Calculated properties

According to B3LYP-D4/C-PCM, the second intermediate in the aqueous cleavage of the Si-N bond of Si(NH2)2F-NHSiH3 (a cluster model of silicon nitride) by HF2⁻ with NH4⁺ (3 further explicit waters, etchant at 1 mol/L, its parts already together, associative path; at this point: adduct) has a d(Si–N) for the bond to the leaving group of 1.703 Å. At the r2SCAN+rVV10 level, one He atom in normal-density SiO2 continuous random network generated by bond switching (at one cell's bottleneck, in a ring of 7 Si and 7 O atoms, centred 2.44 Å from the nearest atom of the undisturbed glass, closest contact He to O 2.47 Å, at the transition state) (remark: the glass is a bond-switching model) shows a guest harm. vib. freq. (highest, glass fixed) of 330 cm⁻¹ and a 2nd highest harmonic normal-mode frequency of the gas species with the glass network fixed of 250 cm⁻¹. According to transition-state theory on rev-vdW-DF2//r2SCAN+rVV10 (no better than guessing on published processes), the initial uptake of methoxo(methyl)bis(methylcyclopentadienyl)hafnium with no inhibitor on bare tungsten(110) versus amorphous SiO2, OH coverage 4.1 nm⁻² (precursor at 10 Pa) (remark: this method missed its lab check on sticking probabilities; first steps on ideal surfaces, not a film's selectivity; one patch of a glass that a learned potential made; the reference surface relaxed to a lower form; the slab has a lower form; this approach missed its lab check on selectivity; uptake on W(110) may be too high) has a log10 of the uptake selectivity for W(110) over SiO2 (ratio of rates) at 150 °C of 0.1, a log10 of the uptake selectivity for W(110) over SiO2 (ratio of rates) at 250 °C of 0.9 and a log10 of the uptake selectivity for W(110) over SiO2 (ratio of rates) at 350 °C of 1.9. At the LAK on r2SCAN geometries level, a Zn atom (bonded to 3 O; to 4 O without the defect; 1.92 Å from the defect) at an O vacancy (charge 0; the missing O was bonded to 4 Zn; nearest metals Zn at 1.6 Å, Zn at 1.7 Å, Zn at 1.7 Å, Zn at 1.9 Å and Zn at 3.7 Å) in a-GaZnO (Ga:Zn = 1:5) (remark: such values missed their lab check; a learned potential made the glass) shows a ⁶⁷Zn quadrupole coupling C_Q (eQV_zz/h) of 20.5 MHz. At the rev-vdW-DF2//r2SCAN+rVV10 level, the reaction SiH2* → SiH* + H* (decomposition of an adsorbed fragment; the group's H moves to a surface Si atom that is bonded to its site) bridging neighbouring atoms of two dimers in one row (Si and Si) on otherwise clean Si(001)-2×1 with an in-plane strain of −3.0% (2.22 nm² cell) (remark: not checked against measurements; a state with two lone dangling bonds may have a lower, spin-polarized form; its electronic state is in doubt) shows an energy of reaction of 0.11 eV. According to rev-vdW-DF2, one Y atom on free-standing monolayer 1H-NbS2 with one S vacancy in the upper face (remark: not checked against measurements) has an energy barrier for penetration through the sheet from above, measured from the landing site of 2.77 eV and a ΔE‡ for upward passage through the sheet, relative to the landing site on the lower face of 2.98 eV. At the PBE0-D3(BJ)/SMD//B3LYP-D4 level, the aqueous cleavage of the Si-O bond of Si(OH)2-O in the ring Si(OH)2O(SiH2O) (a cluster model of strained SiO2) by H3PO4 (3 further explicit waters, etchant at 1 mol/L, associative path) (remark: this method missed its lab check; in ωB97M-V/SMD it lies below a neighboring minimum, so is no barrier from that side; a structure keeps a stray imaginary mode) shows a relative free energy of the second transition structure (H transfer) at 25 °C, with the sum of the isolated reactants set to zero of 3.0 kJ mol⁻¹. According to rev-vdW-DF2//PBE0-D3(BJ), the gas-phase reaction IrF6 → IrF5 + F (remark: not checked against measurements) has an enthalpy of reaction at 298 K of 380.0 kJ mol⁻¹. According to PBE0-D3(BJ)//ωB97X-D3(BJ), dissociative ionization of gaseous SrS by electron impact to give Sr + S⁺ + 2 e⁻ (remark: not checked against measurements) has a thermochemical threshold at 0 K of 14.06 eV. According to DFT (r2SCAN), the 70° asymmetric grain boundary (10 -6 -4 1)/(8 -6 -2 -9) containing S solute atoms in close-packed hexagonal Ru (lowest arrangement found, 1.99 solute atoms per nm²) (remark: the solute changed the boundary's structure) has a smallest distance between an sulfur atom and any ruthenium atom of 2.17 Å, an average Bader charge of the S solute atoms of -0.56 e and an average Voronoi volume of the S solute atoms of 13.0 Å3. At the DFT (PBEsol) level, wurtzite AlN alloyed with Li and Hf at 8.33% and 16.7% of the cation sites, respectively (stress-free, one quasi-random Al36Hf8Li4N48 cell) shows a longitudinal bulk acoustic wave velocity along the c axis, open circuit of 7.44 km s⁻¹. According to optB88-vdW//rev-vdW-DF2, the surface reaction BHOH_ads → BOH_ads + H_ads on single-crystal Mo(111) (remark: not checked against measurements) has a reaction energy with each species adsorbed separately of -0.03 eV. At the TASK on r2SCAN+rVV10 geometries level, 2H-WSe2 (P63/mmc) with P on 1.56% of the Se sites (5.0×10²⁰ cm⁻³) (bulk layered crystal, periodic array of neutral dopants, at the undoped r2SCAN+rVV10 lattice, no spin-orbit coupling) (remark: the same calculation in HSE06 missed its lab check; the sampled k-points may miss some valleys) shows an optical effective mass of the valence-band holes of 0.915 mₑ and a bare plasma frequency ωp of 0.871 eV. At the r2SCAN+rVV10 level, oxygen-deficient Al-doped rutile TiO2 (2 Ti-site Al and 1 O vacancy in 8 f.u.) (lowest arrangement found, (001) film at +1% biaxial strain, space group Cm) (remark: not checked against measurements) shows a VBM O fraction of 0.97, a fraction of Ti character at the bottom of the conduction band of 0.89 and a fraction of O character at the bottom of the conduction band of 0.09. According to B3LYP-D4/C-PCM, the first intermediate in the aqueous cleavage of the Si-N bond of Si(NH2)2-NH in the ring Si(NH2)2NH(SiH2NH) (a cluster model of silicon nitride) by HF with H3O⁺ (3 further explicit waters, etchant at 1 mol/L, its parts already together, associative path; at this point: adduct) has a d(Si–N) for the bond to the leaving group of 1.808 Å, a new-bond length d(Si–F) of 1.656 Å and an angle between the newly bound group and the leaving group at the reaction center of 114 degrees. According to DFT (r2SCAN), a Ga atom (bonded to 5 O; 2.85 Å from the defect) at interstitial H (charge -1; as H on metal; nearest metals Ga at 1.6 Å, Ga at 2.8 Å, Ga at 2.9 Å, Ga at 3.0 Å and Ga at 3.2 Å) in glassy Ga2O3 (remark: such values missed their lab check; a learned potential made the glass; usually not the lowest form at this charge) has a quadrupole interaction constant C_Q of the ⁷¹Ga nucleus of -13.3 MHz and an EFG tensor asymmetry of 0.75. According to DFT (LDA), Pca2₁ Hf0.5Zr0.5O2 with 3.12% Sr on cation sites, compensated by vacancies on 1.56% of O sites ((111) film at +2% biaxial strain, one quasi-random Zr16Hf15SrO63 cell) (remark: not checked against measurements) has a lattice parameter a of 5.246 Å, a lattice parameter b of 5.046 Å and a c-axis lattice constant of 5.069 Å. At the r2SCAN-D4//ωB97X-D3(BJ) level, GaH2(PH3)(g) dissociating to GaH2(g) and PH3(g) (remark: not checked against measurements) shows a bond dissociation energy at 0 K of 0.59 eV. At the DFT (r2SCAN) level, V_O in amorphous In-Ga-Zn-O (In:Ga:Zn = 2:1:3 at. ratio) (162-atom sample no. 5, Fermi level at the conduction band minimum, against ½O2) (remark: a learned potential made the glass; not checked against measurements) shows a formation energy E^f[X^q] of the lowest-energy site, q = +2 of 1.55 eV and a formation energy E^f[X^q] of the lowest-energy site, q = 0 of 2.55 eV. According to r2SCAN+rVV10//rev-vdW-DF2, dissociative splitting of O2(ads) to 2 O(ads) over Al-terminated RuAl (100) (remark: not checked against measurements) has a reaction energy with each species adsorbed separately of -3.68 eV. According to hybrid DFT (HSE06), Cu on Si's site in 4H-SiC (P63mc) (4H polytype, charge -1, spin 1, on the hexagonal site of Si, about C3v symmetry, nucleus: C with 4 Si at 1.88 to 1.90 Å, 4.76 Å from the atom with the most spin, mean of 6 alike) (remark: not fully relaxed) has an isotropic ¹³C hyperfine coupling constant of 5.75 MHz, a ¹³C anisotropic hyperfine parameter b (A∥ = a + 2b) of 1.91 MHz, a N↑ − N↓ in the atom's Voronoi cell of 0.033 electrons, a s-orbital spin population in the atom's PAW sphere of 0.002 electrons and a p contribution to the site's PAW-sphere spin magnetisation of 0.019 electrons. At the detailed balance with unit sticking on optB88-vdW//rev-vdW-DF2 level, AlBr2Cl on Al-terminated γ-TiAl(110) (remark: the same calculation in rev-vdW-DF2 missed its lab check on binding energies) shows a log10 of the rate constant for desorption in s⁻¹ at 200 °C of -4.2, a log10 of the rate constant for desorption in s⁻¹ at 300 °C of -0.5 and a log10 of the rate constant for desorption in s⁻¹ at 400 °C of 2.0. According to DFT (r2SCAN), an In atom (bonded to 5 O; 3.96 Å from the defect) at interstitial H (charge +1; as a hydroxyl; nearest metals Zn at 2.4 Å, Zn at 2.5 Å, Zn at 2.5 Å, Zn at 2.6 Å and Zn at 2.7 Å) in a-InZnO (In:Zn = 1:5) (remark: such values missed their lab check, which had only other elements; a learned potential made the glass; includes a lasting rearrangement of the glass) has a ¹¹⁵In quadrupole coupling C_Q (eQV_zz/h) of -239 MHz and an EFG tensor asymmetry of 0.53. At the r2SCAN+rVV10//rev-vdW-DF2 level, AlH2Cp adsorbed on Al-terminated θ-CuAl2(001) (remark: the same calculation in rev-vdW-DF2 missed its lab check) shows a formation energy (against AlH2Cp(g)) of -2.02 eV and a formation energy relative to Al(s), CH4(g) and H2(g) of 5.40 eV.